In2Sb3 [R-3m] by r2SCAN+rVV10 → states at the Fermi level per eV per atom of its element (In 5s) 0.16, states at the Fermi level per eV per atom of its element (In 5p) 0.21, states at the Fermi level per eV per atom of its element (Sb 5s) 0.042, states at the Fermi level per eV per atom of its element (Sb 5p) 0.33
Ca5CdPb3 [P63/mcm] by r2SCAN → states at the Fermi level per eV per atom of its element (Ca 3d) 0.49, states at the Fermi level per eV per atom of its element (Cd 4d) 0.013, states at the Fermi level per eV per atom of its element (Pb 6s) 0.008, states at the Fermi level per eV per atom of its element (Pb 6p) 1.01
La4Mg3Ni [P4/mmm] by r2SCAN → states at the Fermi level per eV per atom of its element (La 5d) 1.04, states at the Fermi level per eV per atom of its element (La 4f) 0.10, states at the Fermi level per eV per atom of its element (Ni 3d) 0.48
Sc2IO6 [P42/mnm] by r2SCAN → states at the Fermi level per eV per atom of its element (Sc 3d) 0.20, states at the Fermi level per eV per atom of its element (I 5p) 0.017, states at the Fermi level per eV per atom of its element (O 2p) 0.28
Ca4Zn2N [I41/amd] by r2SCAN → states at the Fermi level per eV per atom of its element (Ca 3d) 0.45, states at the Fermi level per eV per atom of its element (Zn 3d) 0.004, states at the Fermi level per eV per atom of its element (N 2p) 0.054
Mg2Pd5Cu [Pbam] by r2SCAN → states at the Fermi level per eV per atom of its element (Pd 4d) 0.38, states at the Fermi level per eV per atom of its element (Cu 3d) 0.27
TiGa2 [Cmmm] by r2SCAN → states at the Fermi level per eV per atom of its element (Ti 3d) 0.76, states at the Fermi level per eV per atom of its element (Ga 4s) 0.025, states at the Fermi level per eV per atom of its element (Ga 4p) 0.11
Sc4RhZn2Ga [R-3m] by r2SCAN → states at the Fermi level per eV per atom of its element (Sc 3d) 0.74, states at the Fermi level per eV per atom of its element (Rh 4d) 0.24, states at the Fermi level per eV per atom of its element (Zn 3d) 0.016, states at the Fermi level per eV per atom of its element (Ga 4s) 0.010, states at the Fermi level per eV per atom of its element (Ga 4p) 0.28
SrPd4Bi12 [Im-3] by r2SCAN+rVV10 → states at the Fermi level per eV per atom of its element (Sr 4d) 0.28, states at the Fermi level per eV per atom of its element (Pd 4d) 0.31, states at the Fermi level per eV per atom of its element (Bi 6s) 0.068, states at the Fermi level per eV per atom of its element (Bi 6p) 0.50
face-centered cubic zirconium by r2SCAN → states at the Fermi level per eV per atom of its element (Zr 4d) 1.22
Sc11Zn4In9 [Cmmm] by r2SCAN → states at the Fermi level per eV per atom of its element (Sc 3d) 0.83, states at the Fermi level per eV per atom of its element (Zn 3d) 0.015, states at the Fermi level per eV per atom of its element (In 5s) 0.014, states at the Fermi level per eV per atom of its element (In 5p) 0.18
Sr6Au5Sn [Immm] by r2SCAN → states at the Fermi level per eV per atom of its element (Sr 4d) 0.62, states at the Fermi level per eV per atom of its element (Au 5d) 0.048, states at the Fermi level per eV per atom of its element (Sn 5s) 0.024, states at the Fermi level per eV per atom of its element (Sn 5p) 0.64
La2Pd3InAl4 [P-4m2] by r2SCAN → states at the Fermi level per eV per atom of its element (La 5d) 0.97, states at the Fermi level per eV per atom of its element (La 4f) 0.075, states at the Fermi level per eV per atom of its element (Pd 4d) 0.21, states at the Fermi level per eV per atom of its element (In 5s) 0.015, states at the Fermi level per eV per atom of its element (In 5p) 0.28, states at the Fermi level per eV per atom of its element (Al 3p) 0.59
CaPt2Al [P63/mmc] by r2SCAN → states at the Fermi level per eV per atom of its element (Ca 3d) 0.23, states at the Fermi level per eV per atom of its element (Pt 5d) 0.17, states at the Fermi level per eV per atom of its element (Al 3p) 0.37
La5Ir3Al2 [I213] by r2SCAN → states at the Fermi level per eV per atom of its element (La 5d) 1.09, states at the Fermi level per eV per atom of its element (La 4f) 0.13, states at the Fermi level per eV per atom of its element (Ir 5d) 0.40, states at the Fermi level per eV per atom of its element (Al 3p) 0.70
Y4Ag2In5 [P2/m] by r2SCAN → states at the Fermi level per eV per atom of its element (Y 4d) 1.10, states at the Fermi level per eV per atom of its element (Ag 4d) 0.058, states at the Fermi level per eV per atom of its element (In 5s) 0.037, states at the Fermi level per eV per atom of its element (In 5p) 0.42